{"compound": "anatase-type SnO2", "space_group": "I41/amd", "system": "-3% biaxial strain in the (100) plane", "method": "PBE", "electron effective mass [m_0]": 0.25, "lab value": "unstrained SnO2 (P42/mnm): electron mass 0.3 m_e (density-of-states)"}
{"compound": "orthorhombic niobium tungsten rhenium sulfide NbW2ReS8", "space_group": "#25", "system": "+1.6% uniaxial strain along [001]", "method": "PBEsol", "remark": "doubtful", "electron effective mass [m_0]": 0.68}